DFT results

## Rh2MnAl (space group Fm-3m)
r2SCAN meta-GGA results
average Rh Bader charge: -1.40 e
average Mn Bader charge: 0.86 e
average Al Bader charge: 1.93 e

## Ge₃Se₄ (space group C2/m)
HSE06 hybrid DFT results
calculated energy gap: 0.00 eV

## VMn11Ga2Al2 (space group R-3m)
r2SCAN meta-GGA results
atomic volume: 14.5 Å³ per atom

## cubic MnZrF6 (space group Fm-3m)
r2SCAN+U results
atomic volume: 17.5 Å³ per atom

## CaLa₄Y₃S₈ (space group R3̄m)
r2SCAN meta-GGA results
orbital-resolved DOS at EF for Ca 3d (eV⁻¹ per Ca atom): 0.25
orbital-resolved DOS at EF for La 5d (eV⁻¹ per La atom): 1.01
orbital-resolved DOS at EF for La 4f (eV⁻¹ per La atom): 0.21
orbital-resolved DOS at EF for Y 4d (eV⁻¹ per Y atom): 0.67
orbital-resolved DOS at EF for S 3p (eV⁻¹ per S atom): 0.071

## MnNi₅Ge (space group P4/mmm)
r2SCAN meta-GGA results
worst-axis ρ0λ: 11.1 ×10⁻¹⁶ Ω m²
spin polarization P of the electric current: 47 %

## PbLaO (space group P4/nmm)
HSE06 hybrid DFT results
calculated energy gap: 0.00 eV

## SrAu₂ZnGe (space group Imm2)
r2SCAN meta-GGA results
average interband ε₂ between 800 and 2500 nm: 19